Computed values

[PBEsol+D3] rhombohedral ordered Mg0.5Hg0.5Se0.5Te0.5 (space group R3m), neutral F interstitial, 28-atom cell, from the pure elements (remark: doubtful: it includes the strain energy of another functional's geometry): E_form = -3.71 eV
[SevenNet-l3i5 (machine-learned potential)] rhombohedral InGaO3 (space group R-3), neutral O vacancy, 40-atom cell, from the pure elements: E_form = 3.91 eV
[PET-OMAD-S+D3(BJ) (machine-learned potential)] Sb4S4BrI3 (space group Pm), neutral I-on-S antisite (site 3 of 4), 24-atom cell, from the pure elements: E_form = 0.60 eV
[GGA-PBEsol] monoclinic GaAl2N3 (space group Cm), neutral Ga vacancy (site 2 of 2), 36-atom cell, from the pure elements (remark: doubtful: it includes the strain energy of another functional's geometry): E_form = 7.68 eV
[GGA-PBEsol] chalcopyrite silver indium selenide, neutral Ag antisite on the In site, 32-atom cell, from the pure elements: E_form = 1.99 eV
[GGA-PBE] tetragonal ordered Zr0.5Ti0.5N (space group P4/mmm), neutral N vacancy (next to 4 Ti and 2 Zr), 32-atom cell, from the pure elements: E_form = 2.51 eV
[r²SCAN] monoclinic ordered Ga0.5Al1.5O3 (space group Cm), neutral O vacancy (site 2 of 6), 30-atom cell, from the pure elements (remark: doubtful: it includes the strain energy of another functional's geometry): E_form = 7.26 eV
[GGA-PBEsol] rhombohedral ordered Hf0.8Ti0.2C (space group R-3m), neutral C vacancy (site 2 of 3), 40-atom cell, from the pure elements: E_form = 1.43 eV
[WC] ferroelectric lithium tantalate, neutral Ta antisite on the Li site, 40-atom cell, from the pure elements (remark: doubtful: it includes the strain energy of another functional's geometry): E_form = 3.81 eV
[PET-OMat-S (machine-learned potential)] hexagonal SrIn2P2 (space group P63/mmc), neutral P vacancy, 30-atom cell, from the pure elements: E_form = 2.07 eV
[AM05] tetragonal Pd3Cu (space group I4/mmm), neutral Pd vacancy (site 2 of 2), 32-atom cell, Cu-rich (remark: doubtful: it includes the strain energy of another functional's geometry): E_form = 1.60 eV
[GGA-PBE] triclinic In4Ga3As7 (space group P1), neutral In antisite on the Ga site (site 2 of 2), 28-atom cell, from the pure elements (remark: doubtful: it includes the strain energy of another functional's geometry): E_form = 0.47 eV
[r²SCAN] cubic LiPd7 (space group Fm-3m), neutral Pd vacancy (next to 12 Pd), 32-atom cell, Pd-rich: E_form = 1.54 eV
[PBE+D4] monoclinic ordered Cd0.2Hg0.4Zn0.4Te (space group Cm), neutral Zn vacancy (site 1 of 2), 30-atom cell, from the pure elements (remark: doubtful: it includes the strain energy of another functional's geometry): E_form = 1.36 eV
[r²SCAN] monoclinic ordered WGe0.75Si1.25 (space group Cm), neutral Ge vacancy (site 1 of 3), 36-atom cell, from the pure elements (remark: doubtful: it includes the strain energy of another functional's geometry): E_form = 1.49 eV
[r²SCAN] tetragonal ordered Ge0.75Si0.25 (space group P-4m2), neutral Ge antisite on the Si site, 32-atom cell, Ge-rich (remark: doubtful: it includes the strain energy of another functional's geometry): E_form = -0.02 eV
[PBE+D3(BJ)] trigonal NbWS2Se2 (space group P3m1), neutral S vacancy (next to 3 W), 24-atom cell, from the pure elements: E_form = 3.93 eV
[r²SCAN] trigonal Y3Sc2AlN6 (space group P3m1), neutral N vacancy (site 1 of 6), 36-atom cell, from the pure elements: E_form = 3.19 eV
[GGA-PBEsol] wurtzite cadmium telluride, neutral Te vacancy, 36-atom cell, Te-rich (remark: doubtful): E_form = 2.58 eV
[rSCAN] LaNi2P2 (space group I4/mmm), neutral Ni vacancy, 25-atom cell, from the pure elements (remark: doubtful: it includes the strain energy of another functional's geometry): E_form = 0.80 eV
[GGA-PBE] cubic Sr2CuAsO6 (space group Fm-3m), neutral Cu vacancy, 40-atom cell, from the pure elements (remark: doubtful: it includes the strain energy of another functional's geometry): E_form = 2.79 eV
[GGA-PBEsol] AgCu5Sn2 (space group Pmm2), neutral Sn vacancy (site 1 of 2), 32-atom cell, from the pure elements: E_form = 1.78 eV
[PBE+rVV10L] rhombohedral InScZnO4 (space group R3m), neutral O vacancy (next to 1 Sc and 3 Zn), 28-atom cell, from the pure elements (remark: doubtful: it includes the strain energy of another functional's geometry): E_form = 4.36 eV
[LDA] fluorite-type CoSi2 (space group Fm-3m), neutral Co-on-Si antisite, 24-atom cell, Si-rich: E_form = 2.94 eV